Calculated properties

| formula | theory | remark | result |
|---|---|---|---|
| dissociation of adsorbed HN(CH3)2 into adsorbed N(CH3)2 and H on the Hf/N-terminated HfN(100) surface | rev-vdW-DF2 | the program warned about an electronic state | N–H distance in the transition state, breaking bond 1.51 Å; modulus of the imaginary harmonic frequency of the transition structure on a rigid slab 1359 1/cm; transition-state net Bader charge of the adsorbate -0.65 e; E_ZPE(TS) − E_ZPE(IS) -0.25 eV |
| splitting of surface-bound Mo(NH)(OH) into surface-bound Mo(OH)N and one hydrogen adatom on the (001) face of beta-Mo2N terminated by molybdenum and nitrogen | rev-vdW-DF2 | - | N–H distance in the transition state, breaking bond 1.50 Å; modulus of the imaginary harmonic frequency of the transition structure on a rigid slab 1318 1/cm; transition-state net Bader charge of the adsorbate -0.79 e; E_ZPE(TS) − E_ZPE(IS) -0.17 eV |
| reaction NH3* + O* → NH2* + OH* on the Ru(10-11) surface | rev-vdW-DF2 | - | N–H distance in the transition state, breaking bond 1.50 Å; H-O separation at the saddle point for the nascent bond 1.08 Å; modulus of the imaginary harmonic frequency of the transition structure on a rigid slab 244 1/cm; transition-state net Bader charge of the adsorbate -0.80 e; E_ZPE(TS) − E_ZPE(IS) -0.11 eV |
| reaction Ta(N(CH3)2)(NH2)* → Ta(HN(CH3)2)(NH)* on N-terminated ε-TaN(10-11) | rev-vdW-DF2 | - | N–H distance in the transition state, breaking bond 1.33 Å; N-H separation at the saddle point for the nascent bond 1.36 Å; modulus of the imaginary harmonic frequency of the transition structure on a rigid slab 1401 1/cm; transition-state net Bader charge of the adsorbate 0.26 e; E_ZPE(TS) − E_ZPE(IS) -0.13 eV |
| reaction NH3* + O* → NH2* + OH* on the Mo(110) surface | rev-vdW-DF2 | the barrier may be too low, as DFT didn't follow the whole path | N–H distance in the transition state, breaking bond 1.87 Å; H-O separation at the saddle point for the nascent bond 1.01 Å; modulus of the imaginary harmonic frequency of the transition structure on a rigid slab 179 1/cm; transition-state net Bader charge of the adsorbate -1.10 e; E_ZPE(TS) − E_ZPE(IS) -0.10 eV |
| dissociation of adsorbed NHN into adsorbed N2 and H on the N/Ti-terminated TiN(100) surface | rev-vdW-DF2 | the saddle is mainly another motion than the bond's breaking | N–H distance in the transition state, breaking bond 1.10 Å; modulus of the imaginary harmonic frequency of the transition structure on a rigid slab 100 1/cm; transition-state net Bader charge of the adsorbate -0.52 e; E_ZPE(TS) − E_ZPE(IS) -0.09 eV |
| the reaction CH3NH2* → CH3NH* + H* on Cu(111) | rev-vdW-DF2 | - | N–H distance in the transition state, breaking bond 1.62 Å; modulus of the imaginary harmonic frequency of the transition structure on a rigid slab 1166 1/cm; transition-state net Bader charge of the adsorbate -0.30 e; E_ZPE(TS) − E_ZPE(IS) -0.24 eV |